magnesium-doped Hf0.5Zr0.5O2 in the polar Pca2_1 phase, Mg on 6.25% of cation sites with compensating V_O on 3.12% of O sites, ε = +2% (biaxial), (111) film, Hf15Zr15Mg2O62 SQS supercell, uniform P reversal, spacer and polar layers trading places by r²SCAN+rVV10 → average anion displacement relative to the cations 0.451 Å, Z* of an anion averaged over its travel -1.98 e
polar orthorhombic (Pca21) HfO2 with Mg on 3.12% of the cation sites and Mo on 3.12% of the cation sites, zero stress, single Hf30MgMoO64 SQS, homogeneous polarization switching via Pbcm, O ions crossing the cation planes by r²SCAN+rVV10 → average anion displacement relative to the cations 0.699 Å, Z* of an anion averaged over its travel -2.03 e
neodymium-doped HfO2 in the polar Pca2_1 phase, Nd on 6.25% of cation sites with compensating V_O on 1.56% of O sites, ε = -2% (biaxial), (001) film, Hf30Nd2O63 SQS supercell, uniform P reversal, spacer and polar layers trading places by r²SCAN+rVV10 → average anion displacement relative to the cations 0.570 Å, Z* of an anion averaged over its travel -2.02 e
gadolinium-doped HfO2 in the polar Pca2_1 phase, Gd on 6.25% of cation sites with compensating V_O on 1.56% of O sites, (111)-oriented film at 0% epitaxial strain, biaxial, one Hf30Gd2O63 special quasirandom structure, uniform switching through the t-phase by r²SCAN+rVV10 (remark: the tetragonal structure is distorted) → average anion displacement relative to the cations 0.538 Å, Z* of an anion averaged over its travel -1.94 e
polar orthorhombic (Pca21) ZrO2 with Sr on 6.25% of the cation sites and W on 6.25% of the cation sites, stress-free, one quasi-random Zr28Sr2W2O64 cell, uniform polarization reversal through the tetragonal structure by r²SCAN+rVV10 → average anion displacement relative to the cations 0.548 Å, Z* of an anion averaged over its travel -1.98 e
Pca2₁ ZrO2 with 12.5% Ti on the cation sites, (111) layer under equibiaxial strain of 0%, one Zr28Ti4O64 special quasi-random cell, domain-wall-free switching through Pbcm with oxygen displaced across the cation layers by r²SCAN+rVV10 → average anion displacement relative to the cations 0.728 Å, Z* of an anion averaged over its travel -2.02 e
wurtzite AlN with Mg on 12.5% of the cation sites and Ge on 12.5% of the cation sites, stress-free, one quasi-random Al36Mg6Ge6N48 cell, uniform polarization reversal through the layered hexagonal structure by r²SCAN+rVV10 → average anion displacement relative to the cations 1.190 Å, Z* of an anion averaged over its travel -2.99 e
wurtzite Al0.75Sc0.25N co-doped with Ca (4.17% of cation sites) and Si (4.17% of cation sites), zero stress, single Al32Sc12Si2Ca2N48 SQS, homogeneous polarization switching via the nonpolar h-BN-like phase by r²SCAN+rVV10 → average anion displacement relative to the cations 1.084 Å, Z* of an anion averaged over its travel -3.02 e
strontium-doped Hf0.75Zr0.25O2 in the polar Pca2_1 phase, Sr on 6.25% of cation sites with compensating V_O on 3.12% of O sites, no applied stress, one quasirandom Hf23Zr7Sr2O62 supercell, single-domain homogeneous reversal by way of the T phase (P4_2/nmc) by r²SCAN+rVV10 (remark: the tetragonal structure is distorted) → average anion displacement relative to the cations 0.463 Å, Z* of an anion averaged over its travel -1.96 e
Y–Gd co-doped polar o-phase ZrO2 (Pca2_1) with Y on 3.12% and Gd on 3.12% of cation sites, compensated by vacancies on 1.56% of O sites, zero stress, single Zr30YGdO63 SQS, homogeneous polarization switching via Pbcm, O ions crossing the cation planes by r²SCAN+rVV10 → average anion displacement relative to the cations 0.717 Å, Z* of an anion averaged over its travel -2.01 e